Simulation summary

formula	system	functional	remark	ground-state QTAIM charge of Mo [e]	Q<sub>Bader</sub> of Mo (final state, incl. core-hole charge) [e]	spread of the Mo 3d5/2 initial-state shifts across like atoms (highest minus lowest) [eV]
pristine molybdenum (110) substrate	surface Mo atom (bonded to 10 Mo, and to O and C of the adsorbate; 0.1 Å above the adsorbate-free surface's top heavy atom; one of 3 alike) beside intact adsorbed Mo(CO)6, adsorbed at an areal density of 0.89/nm²	r2SCAN on r2SCAN+rVV10 geometries	partly dissociated, with a bond stretched by over 18%	0.32	-0.12	0.09